First-principles data

gaseous AsOBr2⁻, singlet, anion of: dibromooxoarsenic by ωB97X-D3(BJ) -> As–O interatomic distance 1.622 Å, As–Br interatomic distance (central atom to ligand) 2.496 Å, angle Br-As-Br 96 °, Br-As-O bond angle 105 °